DFT results

We ran PET-MAD-S 1.6 (machine-learned potential) on neutral antisite Se on the Te sublattice (Se$_{\mathrm{Te}}$) (site 4 of 5) in Sb$_6$SeTe$_8$ (Cm, No. 8) (30-atom cell, chemical potentials of the pure elements) (remark: doubtful: it includes the strain energy of another functional's geometry) and found that its defect formation energy is -0.15 eV.
We ran DFT-PBE on a neutral Nb vacancy in HfNbN2 (Pmma) (32-atom cell, from the pure elements) and found that its defect formation energy is 1.50 eV.
We ran rev-vdW-DF2 on a neutral Se-on-Hf antisite in HfMoSe3Te (P3m1) (24-atom cell, from the pure elements) and found that its defect formation energy is 2.86 eV.
We ran DFT-PBE on neutral antisite Bi on the Sb sublattice (Bi$_{\mathrm{Sb}}$) in kyawthuite (BiSbO$_4$) (36-atom cell, chemical potentials of the pure elements) and found that its defect formation energy is 2.35 eV.
When neutral antisite Co on the Lu sublattice (Co$_{\mathrm{Lu}}$) in LuCoMnSi$_2$ (I$\bar{4}$m2, No. 119) (25-atom cell, chemical potentials of the pure elements) is calculated with MACE-MPA-0 (machine-learned potential), the defect formation energy is 3.90 eV.
We ran DFT-PBEsol on a neutral vacant Se site (Va$_{\mathrm{Se}}$) (site 4 of 4) in Cd$_3$SSe$_2$ (Cm, No. 8) (24-atom cell, chemical potentials of the pure elements) and found that its defect formation energy is 2.48 eV.
We ran PET-OMat-S (machine-learned potential) on the neutral Ge self-interstitial (Ge$_{\mathrm{i}}$) in tetragonal GeAs (32-atom simulation cell, As-rich chemical potentials) and found that its defect formation energy is 1.77 eV.
We ran PET-OMat-S+D3(BJ) (machine-learned potential) on the neutral Te self-interstitial (Te$_{\mathrm{i}}$) in Bi$_2$Sb$_2$Se$_3$Te$_3$ (Cm, No. 8) (30-atom cell, chemical potentials of the pure elements) and found that its defect formation energy is 1.97 eV.
We ran PBE+D3(BJ) on a neutral vacant O site (Va$_{\mathrm{O}}$) (next to 2 Li) in LiBiO$_2$ (Pmm2, No. 25) ((100) biaxial strain ε = +4.5% (indexed on the ordered crystal's axes), 32 atoms per cell, elemental reference states) and found that its defect formation energy is 3.97 eV.
We ran MACE-MPA-0 (machine-learned potential) on a neutral vacant Ba site (Va$_{\mathrm{Ba}}$) (site 2 of 2) in Ba$_3$ZrTi$_2$O$_9$ (P$\bar{3}$m1, No. 164) (30-atom cell, chemical potentials of the pure elements) and found that its defect formation energy is 7.87 eV.
We ran MACE-MPA-0 (machine-learned potential) on a neutral vacant Mo site (Va$_{\mathrm{Mo}}$) (site 1 of 2) in RuMo$_3$Si$_8$ (Cmmm, No. 65) (24-atom cell, chemical potentials of the pure elements) and found that its defect formation energy is 1.85 eV.
When a neutral vacant Zr site (Va$_{\mathrm{Zr}}$) in ZrTiS$_2$Se$_2$ (P$\bar{3}$m1, No. 164) (24-atom cell, chemical potentials of the pure elements) is calculated with PBE+D3(BJ), the defect formation energy is 8.76 eV.